Calculated properties

r2SCAN+rVV10 run on Bi2 S3 (P31c) finished: computed bandgap = 1.25 eV; vs experiment: Bi2 S3 (orthorhombic, Pnma): band gap 1.3 eV